Relaxed structures from a DFT study of one CO molecule on free-standing graphene with a six-atom hole (one ring)

They can include metastable forms, forms that only their symmetry keeps from distorting, and reference structures, such as a clean host or a free molecule. Many lattices were held, and may come from another functional. Learned potentials proposed many of the starting structures, and made any amorphous part.

A sheet (67 C and 1 O atoms), relaxed in r2SCAN+rVV10:
68
Lattice="14.7365 0 0 -7.3683 12.7622 0 0 0 14" pbc="T T F"
C 3.657 0.719 0.048
C 2.506 1.469 0.034
C 2.433 2.841 0.033
C -0.026 2.931 0.044
C 1.197 3.554 0.039
C 3.665 3.554 0.046
C 6.118 0.714 0.063
C 8.565 0.714 0.069
C 11.025 0.719 0.068
C 4.891 1.429 0.055
C 7.341 1.423 0.066
C 9.791 1.429 0.069
C 12.177 1.468 0.064
C 4.887 2.843 0.053
C 7.341 2.845 0.066
C 9.795 2.843 0.069
C 12.25 2.839 0.063
C -1.251 3.553 0.056
C 6.118 3.554 0.061
C 8.564 3.554 0.069
C 11.017 3.554 0.068
C -1.253 4.977 0.061
C 1.2 4.978 0.051
C 3.659 4.974 0.053
C 6.116 4.967 0.063
C 8.566 4.967 0.07
C 11.024 4.973 0.069
C -2.486 5.682 0.068
C -0.027 5.681 0.059
C 2.432 5.682 0.054
C 4.884 5.679 0.06
C 7.341 5.672 0.068
C 9.798 5.678 0.071
C -2.484 7.095 0.071
C -0.027 7.101 0.065
C 2.43 7.096 0.061
C 4.882 7.092 0.065
C 7.341 7.093 0.069
C 9.8 7.092 0.072
C -3.71 7.801 0.072
C -1.252 7.807 0.069
C 1.198 7.807 0.065
C 3.655 7.801 0.065
C 6.115 7.796 0.068
C 8.568 7.797 0.072
C -3.703 9.22 0.071
C -1.25 9.22 0.07
C 1.196 9.22 0.068
C 3.649 9.22 0.068
C 6.117 9.221 0.069
C 8.565 9.221 0.071
C 7.341 9.844 0.07
C -4.936 9.935 0.069
C -2.481 9.931 0.07
C -0.027 9.928 0.069
C 2.427 9.931 0.068
C 4.881 9.934 0.069
C -4.863 11.306 0.062
C -2.477 11.344 0.065
C 2.422 11.344 0.069
C 4.808 11.306 0.069
C -0.027 11.351 0.069
C -3.712 12.055 0.059
C -1.251 12.06 0.066
C 1.196 12.06 0.069
C 3.657 12.054 0.069
C 1.596 1.252 3.106
O 1.397 2.362 3.24

A sheet (67 C and 1 O atoms, net moment 2 μB), relaxed in r2SCAN+rVV10:
68
Lattice="14.7365 0 0 -7.3683 12.7622 0 0 0 14" pbc="T T F"
O 13.037 0.023 7.003
C 3.588 0.692 6.997
C 6.058 0.701 6.995
C 8.491 0.706 6.994
C 10.889 0.702 6.998
C 12.179 1.188 7
C 4.842 1.418 6.996
C 7.283 1.418 6.994
C 9.709 1.423 6.996
C 2.491 1.51 7.001
C 12.331 2.634 7.001
C 4.894 2.849 6.998
C 7.333 2.843 6.995
C 9.796 2.814 6.997
C 0.078 2.9 7.005
C 2.487 2.886 7.003
C -1.185 3.426 7.003
C 11.091 3.415 6.999
C 8.573 3.542 6.996
C 1.267 3.592 7.006
C 3.71 3.604 7.002
C 6.125 3.567 6.997
C -1.193 4.883 7.003
C 8.597 4.948 6.998
C 11.095 4.856 6.999
C 1.269 5.009 7.006
C 3.724 5.037 7.003
C 6.146 4.995 6.999
C -2.42 5.585 7.001
C 0.019 5.649 7.005
C 9.868 5.59 6.998
C 2.501 5.743 7.005
C 7.376 5.689 6.998
C 4.948 5.759 7.002
C -2.417 7.009 7
C 9.878 7.004 6.998
C 0.021 7.077 7.003
C 7.388 7.115 6.999
C 2.51 7.166 7.004
C 4.972 7.204 7.002
C -3.637 7.708 6.998
C 8.651 7.732 6.998
C -1.208 7.763 7
C 1.245 7.814 7.003
C 3.747 7.916 7.003
C 6.21 7.935 7
C -3.632 9.128 6.996
C 8.685 9.114 6.997
C -1.223 9.188 6.998
C 1.228 9.223 7
C 3.757 9.36 7.001
C 6.267 9.416 7
C -4.834 9.804 6.996
C -2.455 9.891 6.996
C -0.016 9.914 6.998
C 2.455 9.955 7
C 7.585 10.017 6.999
C 5.015 10.159 7.001
C -5.03 11.206 6.996
C -6.483 11.309 6.998
C -2.559 11.316 6.995
C -0.089 11.337 6.995
C 2.349 11.347 6.997
C 4.823 11.606 7.001
C -3.833 12.003 6.996
C -1.326 12.04 6.995
C 1.123 12.054 6.995
C 3.527 12.076 6.998

A sheet (67 C and 1 O atoms), relaxed in r2SCAN+rVV10:
68
Lattice="14.7365 0 0 -7.3683 12.7622 0 0 0 14" pbc="T T F"
C 3.689 0.717 5.637
C 6.149 0.711 5.646
C 8.596 0.711 5.645
C 11.056 0.716 5.636
C 4.923 1.426 5.644
C 7.373 1.42 5.647
C 9.822 1.426 5.643
C 2.539 1.466 5.632
C 12.207 1.466 5.632
C 2.465 2.837 5.637
C 4.919 2.84 5.645
C 7.373 2.842 5.647
C 9.826 2.84 5.644
C 12.281 2.837 5.636
C 0.005 2.929 5.632
C -1.22 3.551 5.637
C 1.229 3.551 5.637
C 3.697 3.551 5.644
C 6.149 3.551 5.647
C 8.596 3.551 5.647
C 11.048 3.551 5.643
C -1.222 4.975 5.643
C 1.231 4.975 5.643
C 3.69 4.97 5.646
C 6.148 4.964 5.647
C 8.598 4.964 5.647
C 11.055 4.97 5.646
C -2.455 5.679 5.646
C 0.004 5.678 5.645
C 2.463 5.679 5.646
C 4.916 5.675 5.647
C 7.373 5.669 5.647
C 9.829 5.675 5.647
C -2.452 7.092 5.647
C 0.004 7.098 5.647
C 2.461 7.093 5.647
C 4.914 7.089 5.645
C 7.373 7.09 5.644
C 9.832 7.089 5.646
C -3.678 7.797 5.646
C -1.221 7.804 5.648
C 1.229 7.804 5.647
C 3.686 7.797 5.645
C 6.146 7.793 5.643
C 8.599 7.793 5.643
C -3.671 9.217 5.644
C -1.219 9.217 5.647
C 1.228 9.217 5.647
C 3.68 9.217 5.643
C 6.148 9.217 5.636
C 8.597 9.217 5.637
C 7.372 9.838 5.632
C -4.903 9.931 5.637
C -2.45 9.928 5.645
C 0.004 9.925 5.647
C 2.458 9.927 5.644
C 4.912 9.931 5.636
C -4.83 11.302 5.633
C -2.445 11.341 5.644
C 0.004 11.348 5.647
C 2.453 11.341 5.643
C 4.839 11.302 5.632
C -3.68 12.051 5.637
C -1.219 12.057 5.646
C 1.227 12.057 5.645
C 3.688 12.051 5.636
C 7.358 12.752 7.232
O 7.315 12.713 8.368

A sheet (67 C and 1 O atoms), relaxed in r2SCAN+rVV10:
68
Lattice="14.7365 0 0 -7.3683 12.7622 0 0 0 14" pbc="T T F"
C 3.68 0.717 5.832
C 6.141 0.711 5.844
C 8.588 0.711 5.848
C 11.049 0.716 5.843
C 4.915 1.427 5.838
C 7.364 1.42 5.846
C 9.814 1.427 5.847
C 2.53 1.467 5.825
C 12.201 1.465 5.841
C 2.457 2.838 5.833
C 4.911 2.841 5.84
C 7.365 2.842 5.847
C 9.819 2.84 5.849
C 12.273 2.836 5.846
C -0.003 2.928 5.841
C -1.228 3.55 5.846
C 1.221 3.551 5.839
C 3.689 3.552 5.838
C 6.141 3.551 5.845
C 8.588 3.551 5.85
C 1.223 4.975 5.846
C 3.683 4.971 5.843
C 6.14 4.964 5.846
C 2.455 5.679 5.846
C 4.908 5.676 5.845
C 7.365 5.67 5.849
C 2.453 7.093 5.848
C 4.906 7.09 5.846
C 7.364 7.09 5.847
C 3.678 7.798 5.846
C 6.138 7.794 5.845
C 8.591 7.793 5.848
C -3.68 9.217 5.849
C 3.672 9.217 5.845
C 6.14 9.218 5.84
C 8.589 9.217 5.843
C 7.364 9.84 5.837
C -4.912 9.931 5.843
C -2.458 9.928 5.849
C 2.45 9.928 5.847
C 4.904 9.932 5.839
C -4.839 11.303 5.837
C -2.454 11.342 5.845
C -0.004 11.348 5.849
C 2.446 11.342 5.846
C 4.832 11.303 5.835
C -3.689 12.052 5.837
C -1.228 12.057 5.846
C 1.219 12.057 5.848
C 3.68 12.051 5.841
C 11.041 3.551 5.85
C -1.23 4.974 5.851
C 8.59 4.964 5.851
C 11.047 4.97 5.852
C -2.463 5.679 5.853
C -0.004 5.678 5.85
C 9.821 5.675 5.852
C -2.46 7.093 5.853
C -0.004 7.099 5.852
C 9.824 7.089 5.851
C -3.686 7.798 5.852
C -1.229 7.804 5.853
C 1.221 7.804 5.85
C -1.227 9.218 5.852
C 1.219 9.218 5.85
C -0.004 9.926 5.851
O 7.112 12.625 8.108
C 0.856 0.087 8.175
